DFT results

Q: What does PBE give for the point defect v_Pb^{0} in PbInTa6 in Pm-3 (32-atom cell, chemical potentials of the pure elements)?
A: The ΔE_f is 2.6 eV.

Q: What does PBEsol give for the point defect v_Fe^{0} in FeNi in R-3m (32-atom supercell, Fe-rich conditions)?
A: The ΔE_f is 1.9 eV.

Q: What does r2SCAN give for the point defect v_N^{0} (site 3 of 4) in Ti5HfN6 in P2/m (24-atom cell, chemical potentials of the pure elements)?
A: The ΔE_f is 3.2 eV.

Task: estimate the PBE result for the point defect Fe_Si^{0} (site 1 of 2) in Co6Fe2MnSi3 in I4/mmm (24-atom cell, chemical potentials of the pure elements).
Answer: ΔE_f 1.4 eV

Q: What does SevenNet-0 (machine-learned potential) give for the point defect v_Si^{0} (site 3 of 8) in TaTi2HfSi8 in Pm (24-atom cell, chemical potentials of the pure elements)?
A: The ΔE_f is 1.1 eV.

Q: What does LAK give for the point defect v_Te^{0} (6-fold site) in Bi2Te3 (dibismuth tritelluride) in R-3m (biaxially strained by -2.25% in the (0001) plane, supercell of 35 atoms, bismuth-rich) (remark: doubtful: it includes the strain energy of another functional's geometry)?
A: The ΔE_f is 0.8 eV.

Task: estimate the r2SCAN result for the point defect Hg_Mg^{0} (5-fold site) in ordered Mg0.625Hg0.375 in P63/mcm (32-atom supercell, Mg-rich conditions).
Answer: ΔE_f 1.0 eV

Q: What does PBEsol give for the point defect v_Zn^{0} in zinc-blende ZnS (32-atom supercell, S-rich conditions)?
A: The ΔE_f is 2.5 eV.